Calculations on NaLiTa2O6 in #146 with r2SCAN yield a harmonic mean of the directional hole effective masses of 2.551 m_e.
With rev-vdW-DF2, we obtain for InI in #63 (uniaxially strained by -0.8% along [010]) (remark: doubtful) a harmonic mean of the directional hole effective masses of 0.268 m_e.
With PBEsol, we obtain for rhombohedral BiFeO3 in R3c (-1.2% biaxial strain in the (0001) plane) (remark: doubtful) a harmonic mean of the directional hole effective masses of 2.495 m_e.
With PBEsol, we obtain for ScAlN2 in #160 (+1.5% (10-10) biaxial strain) (remark: doubtful) a harmonic mean of the directional hole effective masses of 2.125 m_e.
With PBEsol, we obtain for ScAlO3 in #140 (remark: doubtful) a harmonic mean of the directional hole effective masses of 1.098 m_e.
With mBJ, we obtain for SnCSi2O8 in Imm2 (remark: doubtful) a harmonic mean of the directional hole effective masses of 1.892 m_e.
Calculations on InGa3Al2As6 in P3m1 (-0.5% biaxial strain in the (11-20) plane) with PBEsol (remark: doubtful: the gap is so narrow that the bands may be inverted) yield a harmonic mean of the directional hole effective masses of 0.137 m_e.
Calculations on Mo2SeTe3 in #156 (-1.5% (0001) biaxial strain) with PBE yield a harmonic mean of the directional hole effective masses of 1.800 m_e.
With LDA, we obtain for LaYAl2O6 in #121 (uniaxially strained by -3.6% along [100]) a harmonic mean of the directional hole effective masses of 0.953 m_e.
Calculations on SrPbTi2O6 in #25 with PBE (remark: doubtful) yield a harmonic mean of the directional hole effective masses of 1.450 m_e.
With PBEsol, we obtain for Cd5S3Se2 in #160 a harmonic mean of the directional hole effective masses of 0.232 m_e.
With PBE, we obtain for Na2TaNbO6 in #123 (remark: doubtful) a harmonic mean of the directional hole effective masses of 1.643 m_e.
Calculations on Sn3PO4F3 in R3 with LDA yield a harmonic mean of the directional hole effective masses of 2.506 m_e.
With r2SCAN, we obtain for CsAsCl4 in #65 (remark: doubtful) a harmonic mean of the directional hole effective masses of 1.971 m_e.
With r2SCAN, we obtain for Y2PbTiO6 in #155 a harmonic mean of the directional hole effective masses of 4.275 m_e.
With PBE+D3(BJ)-ATM, we obtain for NaLiO2 in #156 (remark: doubtful) a harmonic mean of the directional hole effective masses of 2.392 m_e.